LDA predicts that an isolated sheet of MnP2GeTe6 has a net magnetization of 0.0 Bohr magnetons per atom.
r2SCAN predicts that CoNiSi [F-43m] (keeping the PtNiSi lattice) has a net magnetization of 0.7 Bohr magnetons per atom.